First-principles data

crystal	case	method	remark	result
bare rutile SnO2(110)	ordered monolayer of the phosphonic acid C7H9O3P (R-PO(OH)2 → RPO3H* + H*, R = benzyl, H* on a surface anion), 4.66 molecules per nm², 2 per cell	optB88-vdW on rev-vdW-DF2 geometries	not checked against measurements; sensitive to the slab's thickness; not every molecule is bonded to the surface; a proton has passed between the heads, so the equation gives their average form	energy change per molecule on reaction of the gas with the uncoated surface (negative if energy is released) -3.12 eV
reaction Ti(CH3)2Cp2* → Ti(CH2)(CH3)Cp2* + H* on Si-terminated C54-TiSi2(111) precovered with 8.8 Si per nm²	A = 1.82 nm²	optB88-vdW//rev-vdW-DF2	the same calculation in rev-vdW-DF2 missed its lab check on clean surfaces' barriers; the search may have missed a lower arrangement of the layer; only an estimate, as no saddle converged	apparent activation energy relative to the gas-phase reactant -0.17 eV; difference in gas-referenced transition-state energy between the covered and clean surfaces (covered − clean) 0.01 eV
In at the Σ5 (210)[001] symmetric tilt grain boundary in fcc Ir	substituting for Ir 1.9 Å from the boundary plane, one solute atom per 0.83 nm²	r2SCAN meta-GGA	this method missed its lab check	segregation energy from substitutional solution in bulk iridium (negative when the solute is bound) -0.73 eV
the aqueous cleavage of the Si-O bond of Si(OSiH3)2F-OSiH3 (a cluster model of SiO2) by F⁻	3 further explicit waters, etchant at 1 mol/L, associative path	ωB97M-V/C-PCM//B3LYP-D4	this method missed its lab check	ΔG(INT) vs. separated reactants (adduct, 25 °C) 1.3 kJ/mol